formula & system & method & remark & r(Ti···F) of the scissile bond in the transition structure [Å] & imaginary frequency of the transition state (magnitude, rigid slab) [cm⁻¹] & Q$_{ads}$^TS (Bader, net) [e] & change in forward activation energy on including zero-point energy [eV] \\
\hline
TiF$_{4}$* → TiF$_{3}$* + F* on Si-terminated C54-TiSi$_{2}$(111) (8.8 preadsorbed Si/nm²) & lateral cell area: 1.36 nm² & rev-vdW-DF2 & DFT didn't follow the whole path; the saddle is mainly another motion than the bond's breaking & 3.92 & 27 & -0.65 & -0.01 \\